Calculated properties

| Compound | Space group | Case | observed | Functional | Remark | Result |
|---|---|---|---|---|---|---|
| B27 TiSi | - | neutral point defect H_i, 32-atom cell | - | r2SCAN | - | density of states within about 0.4 eV of the Fermi level 0.365 states/eV per atom |
| ordered Zr0.5Ti0.5SSe | Pm | point defect As_S (next to 1 Ti and 2 Zr), 1 in 8 | - | LDA | - | density of states within about 0.4 eV of the Fermi level 0.243 states/eV per atom |
| dhcp Al | - | point defect Pb_Al (site 1 of 2), under +2% of biaxial strain in the (0001) plane, 1 in 36 | - | r2SCAN+D3(BJ) | - | density of states within about 0.4 eV of the Fermi level 0.383 states/eV per atom |
| Sc4AlInN6 | C2/m | neutral point defect Va_Sc (site 2 of 2), 24-atom cell | - | PBE | - | theoretical widest gap near the Fermi level 1.330 eV; theoretical gap between filled and empty levels 0.000 eV |
| HfSnS4 | P-3m1 | point defect Sb_Hf, 11.1% Sb | - | HSE06 | - | theoretical widest gap near the Fermi level 0.683 eV; theoretical gap between filled and empty levels 0.000 eV; net spin moment of the cell 0.989 μB; largest spin moment on one atom 0.152 μB |
| CdHgSSe | R3m | neutral Cd vacancy, 28-atom cell, from the pure elements | - | r2SCAN | - | formation energy 3.6 eV |
| In | - | (111) film, about 8 Å thick, with Ti for the outermost In | - | r2SCAN | doubtful | density of states within about 0.2 eV of the Fermi level 0.758 states/eV per atom |
| ScGaS3 | P3m1 | sheet, 1 layer | - | HSE06 | - | theoretical smallest direct gap 2.012 eV |
| MoB4 | Immm | (110) surface plane, 5.1 Å film | - | rev-vdW-DF2 | doubtful: it includes the strain energy of another functional's geometry | surface energy 2.3 J/m² |
| KAlTe2 | I4/mcm | (101) surface plane, 8.0 Å film | - | LDA | - | ionization potential 4.9 eV |
| ordered SnS0.5Se1.5 | P21/m | isolated sheet, 1 layer | - | r2SCAN+D3(BJ) | - | mean distance to the nearest neighbour 2.641 Å; height between the outermost atoms 3.327 Å; lattice constant a 3.788 Å; lattice constant b 13.06 Å |
| ZrHO | F-43m | - | - | PBE | doubtful | density of states within about 0.4 eV of the Fermi level 0.699 states/eV per atom |
| ordered Ba0.5Sr0.5HfO3 | Cmmm | point defect N_O (site 2 of 3), 8.33% N | - | HSE06@PBE | - | theoretical widest gap near the Fermi level 2.518 eV; theoretical gap between filled and empty levels 1.887 eV; net spin moment of the cell 1 μB; largest spin moment on one atom 0.249 μB |
| YScInN3 | - | thin film exposing the (010) face, about 7 Å thick (on the ordered crystal's own axes), with La for the outermost Y | - | PBEsol | - | theoretical band gap 1.1 eV |
| GaP | - | (110) surface plane, 9.6 Å film | bulk GaP (zincblende, F-43m): band gap = 2.25 eV (300 K) | rSCAN | - | theoretical band gap 1.2 eV |
| ordered AlAs0.25P0.75 | P-43m | neutral point defect As_i, 32-atom cell, from the pure elements | - | PBEsol | - | formation energy 3.5 eV |